First-principles data

At the r2SCAN level, tetragonal Au1 Ca1 Hg3 (space group I4mm, no. 107) shows a calculated band gap of 0.00 eV.